[PBEsol] N at the Σ11 (332)[1-10] symmetric tilt grain boundary of fcc Cu, areal solute density 1/1.20 nm⁻² (remark: only its sign in r2SCAN was checked against measurements): Rice-Wang change in work of separation per solute atom, solute at its most stable site on either fracture surface (negative if embrittling) = -0.32 eV
[scalar-relativistic r2SCAN] free pair of neutral phosphorus and potassium atoms, putative electronic ground state: HOMO energy at 0.45 Å = -7.03 eV, HOMO energy at 0.5 Å = -5.88 eV, HOMO energy at 0.6 Å = -3.83 eV, HOMO energy at 0.7 Å = -3.09 eV, HOMO energy at 0.8 Å = -3.94 eV, HOMO energy at 0.9 Å = -3.54 eV
[HSE06 ΔSCF on r2SCAN+rVV10 geometries] α-cristobalite SiO2(101) with 4.9 single silanols per nm², C atom (in C2F3O2; bonded to 2 O and C) of the adsorbed product of the step OH* + CF3COOH → O2CCF3* + H2O, coverage 0.61 per nm² (remark: its lab check passed, but had no case like this; the product may have lower forms; less sure, as electrons probably drifted into a level that the hole pulls down): carbon 1s ionisation energy referred to the adsorbate-free surface's vacuum level after calibration against a single measured line = 295.92 eV
[LAK + Boltzmann transport with a constant mean free path] orthorhombic HfRuSi (space group Ima2, #46), geometry optimized at the r²SCAN level, axis convention c < a < b (remark: not checked against measurements): three-axis-averaged transverse orbital Δρ/ρ(0) at Bℓ = 100 T nm (ℓ the mean free path) = 1.8 %, three-axis-averaged transverse orbital Δρ/ρ(0) at Bℓ = 1000 T nm (ℓ the mean free path) = 37 %, longitudinal orbital magnetoresistance Δρ/ρ at Bℓ = 100 T nm, averaged over three axes = 0.51 %, longitudinal orbital magnetoresistance Δρ/ρ at Bℓ = 1000 T nm, averaged over three axes = 8.7 %
[HSE06 ΔSCF on r2SCAN+rVV10 geometries] hydroxylated alpha-phase Al₂O₃ (0001) with 15.3 × 10¹⁴ bridging OH groups per cm², surface O atom (bonded to 2 Al, and to Al of the adsorbate; accepting an H bond from O; level with the adsorbate-free surface's top heavy atom) beside the adsorbed product of the step O-AlMe2* + O3 → O-AlMe(OOOMe)* (earlier: AlMe3 monomer binds at O-H and loses Me as CH4), adsorbed at a surface density of 0.73 × 10¹⁴ per cm² (remark: its lab check passed, but had no case like this; the product may have lower forms): oxygen 1s ionisation energy referred to the adsorbate-free surface's vacuum level after calibration against a single measured line = 533.85 eV, O 1s CLS relative to the substrate component = -0.31 eV
[r²SCAN] amorphous InGaZnO₄ (a-InGaZnO₄), Ga atom (bonded to 4 O; to 5 O without the defect; 3.66 Å from the defect) at an O vacancy holding one H (charge +1; as H on metal; the missing O was bonded to 2 Ga and 1 Zn; nearest metals Ga at 1.8 Å, Zn at 2.0 Å, Ga at 2.8 Å, Zn at 3.2 Å and In at 3.3 Å) (remark: such values missed their lab check; a learned potential made the glass): ⁷¹Ga quadrupole coupling constant (C_Q) = 22.5 MHz, electric-field-gradient (EFG) asymmetry η = 0.34
[rev-vdW-DF2] reaction Ni(EtCp)2* → Ni(cyclo[C(CHCH3)CHCHCHCH])(EtCp)* + H* on Ni-terminated δ-Ni2Si(100) (axes b < a < c): length of the breaking C-H bond in the transition state = 1.54 angstrom, ν‡ (magnitude of the imaginary frequency, fixed slab) = 739 cm-1, q_Bader(ads) at the TS = -0.02 e, ZPE difference between transition state and initial state = -0.12 eV
[r2SCAN+rVV10] B- and P-doped silica glass with B:P:Si = 3:2:14 (simulated as Si₂₈B₆P₄O₇₅), reaction P-O + H2 → P-H + H-O of one molecule with one P-O bond, one scissile bond (1.56 Å, chosen for a low TS), attacked P center bound to 4 O, leaving-group O to 1 P and 1 Si at 152° to the scissile bond (remark: the glass is a bond-switching model; other bonds change too; the highest of 3 saddles; the H passes by way of another atom; rough, as the saddle's unstable mode wasn't resolved; a higher saddle may lie on the way): ZPE(TS) − ZPE(free gas) − ZPE(empty glass) = 0.19 eV
[B2GP-PLYP-D3(BJ)//ωB97X-D3(BJ)] gaseous ZrBr2, name: zirconium dibromide (remark: not a one-electron transition, so may not be a spectrum's first strong band): vertical IE = 7.43 eV
[rev-vdW-DF2] dissociation of adsorbed Ru(cyclo[CCHCHCHCH]) into Ru* and cyclo[CCHCHCHCH]* on Ru(10-11) (remark: this method puts whole depositions too far uphill): ΔE_rxn (species adsorbed separately) = -0.04 eV
[r2SCAN+rVV10] vacancy-compensated In-doped Pca2₁ ZrO₂, In on 6.25% of cation sites and vacancies on 1.56% of O sites, (111)-oriented film at 0% biaxial strain, single Zr₃₀In₂O₆₃ special quasirandom structure: Q_Bader(In), mean = 2.00 e, Q_Bader(Zr), mean = 2.69 e, Q_Bader(O), mean = -1.34 e
[ωB97X-D3(BJ)] gaseous RhF(CO)3, name: tricarbonylfluororhodium: ZPE = 0.730 eV, harmonic frequency of the softest vibrational mode = 52 cm-1, max. harmonic vib. freq. = 2282 cm-1